DFT results

Within DFT-LDA, Hf2 S1 Se4 Ta2 Te3 (space group Cm, #8) (remark: doubtful: it includes the strain energy of another functional's geometry) is found to have a mixing enthalpy with respect to P2/m HfTaS$_2$Se$_2$ and P2/m HfTaTe$_2$Se$_2$ of 4.952 meV atom⁻¹.